Simulation summary

DFT (LDA) predicts that In2GeCl3I3 [R3m] has a mean atomic volume of 29.4 Å^3/atom.